First-principles data

Crystal & Case & Functional & Remark & net spin magnetization integrated over the cell [Bohr magnetons] & Largest local spin magnetic moment μ$_{spin}$ [Bohr magnetons] \\
\hline
CdTe & Pt substitutional on Cd, 1 in every 16 substituted & DFT (r2SCAN) & doubtful & 0.248 & 0.088 \\
chalcopyrite CdGeAs$_{2}$ & Cr substitutional on Ge, 1 in every 8 substituted & DFT (PBEsol) & - & 2 & 2.081 \\